{"compound": "bixbyite Y2O3", "system": "complex of a Ge atom occupying an Y lattice site and a N atom occupying an O lattice site, charge +3, spin 1/2, on the Y site with 6 O at a mean 2.28 Å, about C1 symmetry, nucleus: N with 1 O at 1.35 Å, 1 Ge at 1.90 Å and 1 Y at 3.13 Å, part of the defect and with the most spin", "method": "DD-PBE0 on HSE06 geometries", "isotropic ¹⁴N hyperfine coupling a [MHz]": 31.6, "axial ¹⁴N hyperfine coupling b (A∥ = a + 2b) [MHz]": 37.1, "quadrupole coupling eQVzz/h of ¹⁴N [MHz]": -4.34, "net spin on the atom (in its Voronoi cell) [electrons]": 0.725}